Formula, Symmetry, System, Theory, Voronoi spin population of the atom [electrons]
monoclinic hafnia, P2_1/c, "hafnium-site osmium (Os_Hf), charge -1, spin 1/2, about C1 symmetry, nucleus: Hf with 7 O at 2.03 to 2.26 Å, 3.33 Å from the atom with the most spin", r2SCAN on HSE06 geometries, 0.001